Computed values

formula; case; method; remark; E_vac − E_VBM [eV]
BiSb3Se3Te3; sheet; PBE+D3(BJ); doubtful; 5.7
GaTe; free-standing 2D crystal, biaxial in-plane strain ε = +0.75%; LDA; -; 5.5
MoS2; sheet; PBE; -; 5.8
W2Se3S; sheet; PBE; -; 5.2